DFT results

ScNbP(210) [Pnma] | DFT-r2SCAN | surface formation energy: 1.84 J m-2
Ag2Te3S [Cc] | DFT-HSE06 | calculated band gap: 1.64 eV
Fe2CoGa [F-43m] | DFT-r2SCAN | formation enthalpy: -0.12 eV/atom
Ba2AlGe2 [Ibam], (010) surface | DFT-r2SCAN | E_ads(H) from r2SCAN: -0.31 eV
Mn3Fe3Ga2 [Pmmm] | DFT-r2SCAN | net magnetization: 0.00 μ_B/atom
Y2Cu2Ag [Cmmm] | the RPA on formation and cohesion (on r2SCAN's orbitals) | compound formation energy from RPA total energies: -0.29 eV/atom | RPA atomization energy per atom: 3.85 eV/atom
YAP (YAlO3) | HSE06 with spin-orbit coupling where it matters, at 300 K | n-type DOS effective mass md* at the HSE06 level: 3.29 m_e
ErWC2 [R-3m] | DFT-r2SCAN | density ρ: 12.77 g/cc | D(EF): 0.419 per eV per atom